Calculated properties

Formula  Symmetry  Theory  Result
Li3TiPt4  I4/mmm  DFT-r2SCAN  states at Fermi level with spin-orbit coupling 0.26 per eV per atom; cohesive energy with spin-orbit coupling 4.50 eV/atom
C16H13IOSe  P-1  r2SCAN+rVV10  mean Bader charge (C) 0.00 e; mean Bader charge (H) 0.05 e; mean Bader charge (O) -1.14 e; mean Bader charge (Se) 0.30 e; mean Bader charge (I) 0.18 e
Gd4BCl5  C2/m  r2SCAN+rVV10  nearest neighbours (Gd–B) 2.50 Å; nearest neighbours (Gd–Cl) 2.76 Å
Al4Au3Ba  P4/mmm  DFT-r2SCAN  elastic constant (C11) 142 GPa; elastic constant (C12) 32.3 GPa; elastic constant (C13) 57.3 GPa; elastic constant (C33) 102 GPa; elastic constant (C44) 39.5 GPa; elastic constant (C66) 21.1 GPa